DFT results

freestanding ZrO2 membrane with (011) faces and 6 cation layers, derived from the polar oIII polymorph (Pca2_1), polar axis c, bare by PBEsol on r2SCAN+rVV10 geometries (remark: not checked against measurements) => energy of the crystal that it was cut from relative to the bulk monoclinic (P21/c) phase 52.3 meV per cation
ScAl7N8 (Cm, no. 8), Er_Sc, an ordered alloy by DD-RSH-CAM (remark: a further charge may be stable) => lowest stable charge 0.00 e
In in the Σ7 (0001) twist grain boundary of HCP Ru, one solute atom per 1.33 nm² by r²SCAN (remark: not checked against measurements) => free-surface segregation energy from a substitutional site in bulk Ru (negative if bound) (solute at its most stable site on either fracture surface) -2.57 eV
Hf on Mo's site near the interface of amorphous HfO2 on monolayer MoS2, 3.0 Å into the monolayer MoS2 from interface 2, at a site bonded to 6 S by HISS (remark: one site in one model; a broken-symmetry spin state) => transition level above valence band of monolayer MoS2 (+1/0) 0.18 eV, transition level above valence band of monolayer MoS2 (0/-1) 0.71 eV
amorphous oxide with a metal composition of In:Ga:Zn = 3:2:1, Ga atom (neighbours O at 1.85, 1.88 and 1.89 Å; H at 1.64 Å; nearest metal Zn at 3.03 Å; 1.64 Å from the defect) at an O vacancy holding one H (charge +1; as H on metal; the missing O was bonded to 1 Ga and 3 Zn; nearest metals Ga at 1.8 Å, Zn at 2.1 Å, Zn at 2.4 Å, Zn at 2.5 Å and In at 3.2 Å) by HSE06 ΔSCF on r2SCAN geometries (remark: not checked against measurements; a learned potential made the glass; without the cell's charged background, about 0.2 eV higher per unit of positive charge) => core-level Ga 2p binding-energy shift (relative to its element's mean in the defect-free film) 0.12 eV
non-crystalline HfAl2O5, reaction Hf-O + H2 → Hf-H + H-O of one molecule with one Hf-O bond, at one 2 Å bond picked as typical, with the attacked Hf bonded to 7 O, and the leaving O to 1 Al and 2 Hf at angles of 103° and 121° to the bond by PBE0-D3(BJ) on r2SCAN+rVV10 geometries (remark: a learned potential made the glass; the attacked bond doesn't fully break) => theoretical gap of the cell at Γ (at the transition state) 5.64 eV, theoretical gap of the cell at Γ (in the product) 5.42 eV
rutile tin dioxide, (N_O–N_O) defect complex, charge -1, spin 1/2, about Cs symmetry, nucleus: Sn with 1 N at 2.02 Å and 5 O at 2.08 to 2.10 Å, 4.18 Å from the atom with the most spin, mean of 2 alike by HSE => net spin on the atom (in its Voronoi cell) 0.000 electrons, net s spin on the atom (in its PAW sphere) -0.001 electrons, net p spin on the atom (in its PAW sphere) -0.001 electrons, net d spin on the atom (in its PAW sphere) 0.001 electrons
amorphous oxide with a metal composition of In:Ga:Zn = 1:2:1, Zn atom (neighbours O at 1.92, 1.95 and 2.02 Å; H at 1.80 and 1.89 Å; nearest metal Ga at 3.11 Å; 1.79 Å from the defect) at an O vacancy holding two H (charge 0; as two H on metals; the missing O was bonded to 1 In, 1 Ga and 1 Zn; nearest metals Zn at 1.8 Å, Ga at 2.1 Å, In at 2.6 Å, Ga at 3.1 Å and Ga at 3.2 Å) by LAK ΔSCF on r2SCAN geometries (remark: not checked against measurements; a learned potential made the glass) => core-level Zn 2p binding-energy shift (relative to its element's mean in the defect-free film) -0.11 eV
Si0.5Ge0.5(100)-(2×1) with its dimer atoms each bearing one Cl, etch step (*Si)2SiCl2 + Cl(g) → (*Si)SiCl3 + *Si• (Cl• breaking the Si-Si back bond; once the site has reacted with 1 Cl2), at a site where one Si atom starts bonded to Cl at 2.04, Cl at 2.06, Si at 2.33, Si at 2.34 Å, 1.22 nm² cell by HSE06-D3(BJ)//r2SCAN+rVV10 (remark: not checked against measurements; includes the strain of a crowded layer; its electronic state is in doubt; one random arrangement of the alloy; without the halogen atom's spin-orbit coupling) => reaction energy (from the separated reactants to the product, at the best site found) -2.45 eV
antipolar Pbca-Hf0.5Zr0.5O2 with 6.25% of the host cations replaced by magnesium and 3.12% of the oxygen sites left vacant to compensate, clamped to the polar phase's (001) plane at +2% biaxial strain, in its own lowest orientation, one quasi-random Hf15Zr15Mg2O62 cell by r2SCAN+rVV10 => mean Bader charge of Mg 1.77 e, mean Bader charge of Hf 2.73 e, mean Bader charge of Zr 2.68 e, mean Bader charge of O -1.36 e
non-crystalline Al3O3N, one Kr atom, at one cell's bottleneck, in a ring of 5 Al, 3 N and 2 O atoms, centred 1.85 Å from the nearest atom of the undisturbed glass, closest contact Kr to Al 2.33 Å by transition-state theory on r2SCAN+rVV10 (remark: not checked against measurements; a learned potential made the glass; bonds of the glass change; a lower path may be missing; uncertain by an order of magnitude or more; a real film may be far more permeable) => log10 of the permeability in mol/(m s Pa) (that cell's, dilute gas, 25 °C) -147.3, log10 of the permeability in mol/(m s Pa) (that cell's, dilute gas, 200 °C) -98.3, log10 of the permeability in mol/(m s Pa) (that cell's, dilute gas, 400 °C) -73.5
reaction MoCp2Cl2* → MoCpCl2* + (Cp)* on Mo(110) precovered with 3.4 C2H5 per nm², 1.75 nm² cell by harmonic transition-state theory on RPBE//rev-vdW-DF2 (remark: any barrier to entering the layer is left out; only an estimate, as no saddle converged; may be too fast, as any rise to the separated fragments isn't counted) => log10 of the reaction probability per collision from the gas (300 °C, if the layer doesn't block it) -7.9